a single F adatom on Al(100) by transition-state theory on RPBE with r²SCAN+rVV10's prefactor (remark: the same calculation in r2SCAN+rVV10 missed its lab check on barriers) -> hop frequency per pathway in the easiest direction at 25 °C 1.1e+11 s⁻¹, hop frequency per pathway in the easiest direction at 100 °C 2.6e+11 s⁻¹
a single Mo adatom on W(110) with Mo in a quarter of its top layer by transition-state theory on PBEsol with r²SCAN+rVV10's prefactor (remark: not checked against measurements; the added element's arrangement is assumed) -> hop frequency per pathway in the easiest direction at 25 °C 0.052 s⁻¹, hop frequency per pathway in the easiest direction at 100 °C 28 s⁻¹, hop frequency per pathway in the easiest direction at 250 °C 37000 s⁻¹, hop frequency per pathway in the easiest direction at 400 °C 2e+06 s⁻¹
a single Pb adatom on Ir(100) by transition-state theory on r²SCAN+rVV10 (remark: this method missed its lab check on barriers) -> hop frequency per pathway in the easiest direction at 25 °C 970 s⁻¹, hop frequency per pathway in the easiest direction at 100 °C 68000 s⁻¹, hop frequency per pathway in the easiest direction at 250 °C 8.6e+06 s⁻¹, hop frequency per pathway in the easiest direction at 400 °C 1.3e+08 s⁻¹
B monomer on Ti(0001) by transition-state theory on r²SCAN+rVV10 (remark: this method missed its lab check on barriers; the adatom is metastable, as it's lower once it enters or rearranges the surface; the program warned about an electronic state; the prefactor is assumed, and may be tenfold off) -> hop frequency per pathway in the easiest direction at 25 °C 2e+09 s⁻¹, hop frequency per pathway in the easiest direction at 100 °C 1.3e+10 s⁻¹, hop frequency per pathway in the easiest direction at 250 °C 1.1e+11 s⁻¹, hop frequency per pathway in the easiest direction at 400 °C 4e+11 s⁻¹
isolated Ru adatom on 2 ML of pseudomorphic Rh on Cu(111) by transition-state theory on PBEsol (remark: not checked against measurements; a lower site may have been missed; the adatom is metastable, as it's lower once it enters or rearranges the surface; the adatom is partly embedded, or the surface buckles under it; probably depends on the cell's size; functionals disagree on its spin; the added element's arrangement is assumed; the prefactor is assumed, and may be tenfold off) -> hop frequency per pathway in the easiest direction at 25 °C 2.4e+07 s⁻¹, hop frequency per pathway in the easiest direction at 100 °C 3.7e+08 s⁻¹, hop frequency per pathway in the easiest direction at 250 °C 9e+09 s⁻¹, hop frequency per pathway in the easiest direction at 400 °C 5.6e+10 s⁻¹
Y monomer on Pt(111) by transition-state theory on PBEsol with r²SCAN+rVV10's prefactor (remark: the same calculation in r2SCAN+rVV10 missed its lab check on barriers) -> hop frequency per pathway in the easiest direction at 25 °C 4.6e+09 s⁻¹, hop frequency per pathway in the easiest direction at 100 °C 1.6e+10 s⁻¹, hop frequency per pathway in the easiest direction at 250 °C 6.3e+10 s⁻¹
a single W adatom on two layers of pseudomorphic Mo on Ru(0001) by transition-state theory on RPBE (remark: not checked against measurements; the adatom is partly embedded, or the surface buckles under it; the added element's arrangement is assumed; the prefactor is assumed, and may be tenfold off) -> hop frequency per pathway in the easiest direction at 25 °C 1.4e+06 s⁻¹, hop frequency per pathway in the easiest direction at 100 °C 3.7e+07 s⁻¹, hop frequency per pathway in the easiest direction at 250 °C 1.7e+09 s⁻¹, hop frequency per pathway in the easiest direction at 400 °C 1.6e+10 s⁻¹
B_1 on clean TaC(100) by transition-state theory on RPBE with r²SCAN+rVV10's prefactor (remark: the same calculation in r2SCAN+rVV10 missed its lab check on barriers) -> hop frequency per pathway in the easiest direction at 25 °C 90000 s⁻¹, hop frequency per pathway in the easiest direction at 100 °C 2.8e+06 s⁻¹, hop frequency per pathway in the easiest direction at 250 °C 1.4e+08 s⁻¹, hop frequency per pathway in the easiest direction at 400 °C 1.2e+09 s⁻¹